## H_i near the SiO2/4H-SiC(11-20) interface, 4H-SiC side of interface 1, 1.5 Å deep, C_1Si_1 in the +1 state, Si_2 in the -1 state
HISS results
remark: one site in one model; the same calculation in HSE06 missed its lab check
effective correlation energy U_eff at charge state 0: -0.07 eV